Computed values

PdBi2 in No. 139 was studied in r2SCAN+rVV10, where its G-modulus equals 17 GPa and its E-modulus equals 46 GPa.

Y4AlN3 in P63/mmc was studied in r2SCAN meta-GGA, where its G-modulus equals 83 GPa and its E-modulus equals 202 GPa.

C4HB3N3 in No. 166 was studied in r2SCAN+rVV10, where its G-modulus equals 106 GPa and its E-modulus equals 256 GPa.

CuBO2 in No. 122 was studied in r2SCAN+U, where its G-modulus equals 91.6 GPa and its E-modulus equals 242 GPa.

Within r2SCAN+U, K3ZnW2O9 in No. 14 is found to have a G-modulus of 8 GPa and an E-modulus of 23 GPa.

Within r2SCAN meta-GGA, LiNi12In28 in No. 221 is found to have a G-modulus of 46 GPa and an E-modulus of 117 GPa.

Within r2SCAN meta-GGA, Ba6Y6CoPd24Zn8 in No. 221 is found to have a G-modulus of 35 GPa and an E-modulus of 91 GPa.

Li2CdGeO4 in Pmn21 was studied in r2SCAN meta-GGA, where its G-modulus equals 37 GPa and its E-modulus equals 97 GPa.

NaSr2IrO6 in No. 14 was studied in r2SCAN meta-GGA, where its G-modulus equals 41 GPa and its E-modulus equals 107 GPa.

Within r2SCAN+rVV10, AgIn3Se5 in P1 is found to have a G-modulus of 15 GPa and an E-modulus of 40 GPa.

Within r2SCAN+rVV10, ordered In0.5Al0.5P in No. 33 is found to have a G-modulus of 41 GPa and an E-modulus of 105 GPa.

MnAlB4 in No. 55 was studied in r2SCAN meta-GGA, where its G-modulus equals 125 GPa and its E-modulus equals 308 GPa.